Calculated properties

| Crystal | Symmetry | System | Method | Remark | Result |
|---|---|---|---|---|---|
| the reaction MoOCl* → MoO* + Cl* on Mo(111) | - | - | harmonic transition-state theory on r²SCAN+rVV10//rev-vdW-DF2 | the same calculation in rev-vdW-DF2 missed its lab check on barriers | log10 of the forward rate constant in s⁻¹ at 200 °C 8.9; log10 of the forward rate constant in s⁻¹ at 300 °C 9.6; log10 of the forward rate constant in s⁻¹ at 400 °C 10.1; log10 of the reverse rate constant in s⁻¹ at 300 °C, per site at unit coverages 9.6 |
| gas-phase dissociation SnF4(NMe3) → SnF4 + NMe3 | - | - | r²SCAN-D4//ωB97X-D3(BJ) | not checked against measurements | BDE at 0 K 1.51 eV |
| cadmium(II) sulfide | P6₃mc | intrinsic I2 fault on the (0001) plane, 3% out-of-plane compression, with work against the resulting constant stress counted in the energy | PBEsol on r²SCAN geometries | not checked against measurements | fault energy per unit area 10.0 mJ/m² |
| wurtzite CoO(0001) with 5.7 bridging OH per nm² (a model of cobalt's native oxide) versus methylated amorphous SiO2 (a model of SiOCH), with 2.8 Si-CH3 and 1.4 OH per nm² | - | initial uptake of bis(ethylcyclopentadienyl)ruthenium after the inhibitor aniline (100 Pa; a layer with a one-molecule gap in each cell wherever it stays), precursor partial pressure 10 Pa | transition-state theory on r²SCAN+rVV10 (no better than guessing on published processes) | this method missed its lab check on sticking probabilities; first steps on ideal surfaces, not a film's selectivity; one patch of a glass that a learned potential made; the slab may have a lower form; this approach missed its lab check on selectivity; uptake on SiOCH is rough; uptake on oxidised Co is rough | log₁₀ of the uptake selectivity ratio, oxidized Co over SiOCH, at 250 °C -1.5 |
| a-InGaZnO₄ (cooling rate 270 K/ps) | - | Zn atom (bonded to 4 O at 1.89 to 2.12 Å), no defects, quench #4 | r²SCAN with semicore states | such values missed their lab check; a learned potential made the glass | ⁶⁷Zn C_Q 27.6 MHz |
| amorphous In-Ga oxide (In:Ga = 1:1) | - | In atom (neighbours O at 2.11, 2.12, 2.24, 2.25, 2.25, 2.41 and 2.52 Å; nearest metal Ga at 3.01 Å; 4.79 Å from the defect) at an O vacancy (charge +1; the missing O was bonded to 3 In and 1 Ga; nearest metals In at 2.1 Å, In at 2.2 Å, In at 2.5 Å, Ga at 3.2 Å and Ga at 3.2 Å) | DFT (r2SCAN) | not checked against measurements; a learned potential made the glass; this method's Ga and In couplings were 30 to 70% too small in two measured radicals; the isotropic part lacks core polarization; this form is never the stable one in HSE06 | ¹¹⁵In isotropic hyperfine coupling constant 152 MHz; smallest-magnitude principal value of the ¹¹⁵In hyperfine tensor 149 MHz; ¹¹⁵In hyperfine coupling tensor principal component (intermediate in magnitude) 150 MHz; principal ¹¹⁵In hyperfine coupling constant of greatest magnitude 157 MHz |
| V_Si defect in the near-interface region of SiO₂-on-Si₀.₇₅Ge₀.₂₅(001) with Si₀.₇₅Ge₀.₂₅ pseudomorphically strained to Si | - | 2.0 Å into the Si0.75Ge0.25 from interface 2, at a site bonded to 4 Si, Fermi level at the VBM of Si0.75Ge0.25, against Si | DFT (r2SCAN) | one site in one model; a nearby site is lower; a lower state of another sort isn't counted; includes a wider rearrangement of the stack; the carrier is trapped on other atoms nearby; not converged with the cell's size; not checked against measurements | E^f (q = +1) 3.72 eV |
| a-TiO₂ slab with 4.1 surface OH per nm² | - | reaction OH* + BuPO3H2 → O2P(OH)Bu* + H2O (BuPO3H2 = butylphosphonic acid), lateral cell area: 1.46 nm² | ωB97M-V//r²SCAN+rVV10 | not checked against measurements; one patch of a glass that a learned potential made; other bonds change too; the path is probably at a poor site | reaction energy from the separated reactants to the adsorbed products -1.69 eV; overall energy change of reaction from isolated reactants to isolated products -1.49 eV; energy cost of desorbing the volatile by-product 0.21 eV |
| 4H-silicon carbide | - | substitutional hafnium on the silicon site, 1×10²⁰ cm⁻³ neutral defects on silicon k sites in 4H, averaged over crystal directions | HSE06 (partly with r²SCAN force constants) + T-matrix and Boltzmann transport | the same calculation in r2SCAN missed its lab check; from a small supercell, whose images affect the defect strongly | κph at room temperature for a 20 nm phonon-boundary scattering length 26.4 W/(m·K); κph at room temperature for a 100 nm phonon-boundary scattering length 55.8 W/(m·K); κph at room temperature for a 1000 nm phonon-boundary scattering length 84.1 W/(m·K) |
| zinc-blende GaAs | F-43m | Nb on Ga's site, neutral, 2 unpaired electrons, 1e20 defects/cm³ | PBEsol (partly with r²SCAN force constants) + T-matrix and Boltzmann transport | the same calculation in r2SCAN missed its lab check; leaves out scattering by the defect's spin or reorientation; from a small supercell, whose images affect the defect strongly | κph at room temperature for a 20 nm phonon-boundary scattering length 5.19 W/(m·K); κph at room temperature for a 100 nm phonon-boundary scattering length 10.1 W/(m·K); κph at room temperature for a 1000 nm phonon-boundary scattering length 17.7 W/(m·K) |
| Ge(100)-(2×1):Cl with Cl–Ge–Ge–Cl dimers | - | surface Cl atom (bonded to Ge; level with the surface's top heavy atom; one of 8 alike) | r²SCAN ΔSCF on r²SCAN+rVV10 geometries | - | Cl 2p3/2 photoelectron peak position on a vacuum-referenced binding-energy scale calibrated with one experimental line 204.36 eV |
| interstitial O in amorphous In-Ga-Zn oxide (In:Ga:Zn = 4:1:1) | - | at a site where it rests at charge 0 as a peroxide ion, with O bonded to In at 2.32 Å, In at 2.35 Å, Zn at 2.49 Å, and O bonded to In at 2.24 Å, In at 2.27 Å, In at 2.62 Å | DFT (r2SCAN) | a learned potential made the glass; not checked against measurements, and a related check on crystals missed; the RPA puts such levels lower in energy; one site in one model; includes a lasting rearrangement of the glass | Ec − ε(0/2−) 0.36 eV |
| rubidium interstitial in amorphous Al₂O₃ | - | midgap Fermi level | DFT (r2SCAN) | not checked against measurements; a learned potential made the glass | most stable charge state 1 e |
| gaseous HfCl4(py) | - | name: tetrachloro(pyridine)hafnium | ωB97M-V//ωB97X-D3(BJ) | - | C 2p contribution to the hole orbital after ionisation without geometry relaxation 88 %; Cl 3p contribution to the hole orbital after ionisation without geometry relaxation 10 %; hole-orbital RMS radius (vertical ionisation) 2.1 Å |
| third transition state in the aqueous cleavage of the Si-N bond of Si(NH2)3-NHSiF3 (a cluster model of silicon nitride) by water | - | 3 further explicit waters, in pure water, associative path; at this point: Si-N breaks | B3LYP-D4/C-PCM | - | r(Si–N_leaving) 2.788 Å; unsigned wavenumber of the imaginary mode 62 cm-1 |
| beta-molybdenum disilicide | - | interstitial boron | hybrid DFT (HSE06) | a lower state may be missing; a charge may not be stable; a further charge may be stable; this method missed its lab check | lowest stable defect charge state -1 e |
| non-polar orthorhombic (Pbcn) HfO2 with uncompensated vacancies on 3.12% of the O sites | - | supercell of Hf₃₂O₆₂, σij = 0 for all components | DFT (LDA) | not checked against measurements | ΔE relative to the polar Pca2_1 phase 146.9 meV per formula unit |
| Sc-substituted wurtzite GaN (50% of all cation sites) with substitution limited to every second c-plane cation layer | - | supercell of Ga₂₄Sc₂₄N₄₈, σij = 0 for all components | hybrid DFT (HSE06) | not checked against measurements | open-circuit longitudinal sound velocity along the c axis 7.11 km/s |
| Y5Al3C4 | P4/mbm | r2SCAN structure | r²SCAN + Boltzmann transport with a constant mean free path | this method missed its lab check | normal Hall coefficient at 295 K (low field along a, negative for n-type conduction) -4.99 ×10⁻¹⁰ m³/C; RH (ordinary, B → 0, B ∥ c, T = 295 K, negative if electron-like) -12.4 ×10⁻¹⁰ m³/C; direction-averaged ordinary low-field Hall coefficient RH at 295 K (negative for electrons) -7.47 ×10⁻¹⁰ m³/C |
| 180° domain wall on (010) in ferroelectric orthorhombic Pca2_1 Hf₀.₅Zr₀.₅O₂ with La substituted for Hf at the wall | - | tetragonal pattern unchanged across the wall, polar layers unshifted, cations ordered in alternating planes ⊥ c, charge q = -1, defect position (0, 0, 0) in nonpolar parent-cell coordinates, wall area 53 Å²/defect, non-crossing wall motion (each O stays in its own cation tetrahedron) | HSE06 on r²SCAN+rVV10 geometries | not checked against measurements | domain-wall motion barrier without the defect, for the same wall area 0.145 eV |
| one Sr atom on free-standing monolayer h-BN with a 21.8° tilt boundary of pentagons and heptagons, with B-B bonds | - | where it lands from above, in a periodic sheet of 96 atoms | r²SCAN+rVV10 | the cell has a second, opposite boundary | highest occupied eigenvalue aligned to the electrostatic vacuum potential on the atom's side -3.05 eV; bottom empty electronic level, measured from the vacuum level on the side where the atom sits -2.10 eV |
| the reaction CHNH* → CH* + NH* on Hf/N-terminated HfN(100) | - | - | RPBE//rev-vdW-DF2 | not checked against measurements; the program warned about an electronic state | reaction energy with each species adsorbed separately 1.02 eV |
| Ir(CH₂CHCH₂)₃(g) + 18 H₂O(g) → Ir(s) + 9 CO₂(g) + (51/2) H₂(g) | - | - | optB88-vdW//rev-vdW-DF2 | this method missed its lab check, putting depositions too far uphill | ΔE_elec of reaction 6.16 eV; Gibbs free energy of reaction at 200 °C and 1 bar partial pressure of each gas -6.21 eV; Gibbs free energy of reaction at 300 °C and 1 bar partial pressure of each gas -7.85 eV; Gibbs free energy of reaction at 400 °C and 1 bar partial pressure of each gas -9.57 eV |
| electron-attachment-induced fragmentation of vapor-phase C₂F into CF⁻ and neutral C | - | parent molecule: fluoroethynyl radical | r²SCAN-D4//ωB97X-D3(BJ) | not checked against measurements | thermochemical threshold at 0 K 4.73 eV |